First-principles data

[HSE06] orthorhombic La5Ge2Te (space group Fmmm), neutral germanium-on-tellurium antisite defect, 32 atoms per supercell: N(E) within ~0.4 eV of EF = 0.880 states/eV per atom
[GGA-PBEsol] tetragonal ErIr2Si2 (space group I4/mmm) (remark: doubtful): N(E) within ~0.4 eV of EF = 1.167 states/eV per atom
[LDA] hexagonal MnCuGa (space group P63/mmc): N(E) within ~0.4 eV of EF = 0.663 states/eV per atom, spin polarization ratio near the Fermi energy = -32.06 %, largest atomic spin magnetic moment = 2.590 μB
[rSCAN] Sr2PtCu3As4 (space group P-4m2): N(E) within ~0.4 eV of EF = 0.385 states/eV per atom